RPA@PBEsol//r²SCAN+rVV10 predicts that AlCl3 adsorbate on the (101) surface of α-cristobalite SiO2 with a single silanol coverage of 4.9 per nm² (coverage 0.61 per nm², intact) (remark: not checked against measurements; counts from the monomer, though the vapour can be largely dimers) has an adsorption energy E_ads (negative = exothermic) of -1.53 eV.
PBEsol at r²SCAN's lattice gives N on O's site next to N on O's site in InGaZnO4 (P2/m) (Ga and Zn ordered in rows, charge -1, C1 symmetry, local vibrational mode: the 2nd highest of 2) (remark: its lab check passed, but had no case like this; may lie within the host's longitudinal optical band) an ω_harm of 672 cm⁻¹.
ωB97M-V/SMD//B3LYP-D4 with no outer waters gives the aqueous conversion of [ZrF3(H2O)5]⁺ (distorted square antiprismatic, singlet) to [ZrF3(H2O)3]⁺ (octahedral, singlet) (balanced by liquid water) (remark: not checked against measurements) a standard-state Gibbs free energy change (25 °C) of -10.3 kJ/mol.
HSE06 predicts that a B-for-Al substitution in wurtzite aluminium nitride (P63mc) (charge +1, spin 1/2, about Cs symmetry, nucleus: N with 1 B at 1.53 Å and 3 Al at 1.96 to 1.98 Å, 3.21 Å from the atom with the most spin, mean of 2 alike) has an isotropic hyperfine parameter A_iso of ¹⁴N of 1.04 MHz, a dipolar hyperfine coupling T of ¹⁴N (A∥ = A_iso + 2T) of 0.98 MHz, a ¹⁴N quadrupole coupling constant e²qQ/h of -1.27 MHz, an electric field gradient asymmetry parameter of 0.79, an atomic spin population (Voronoi partitioning) of 0.015 electrons and a s-projected spin magnetization within the atom's PAW sphere of 0.001 electrons.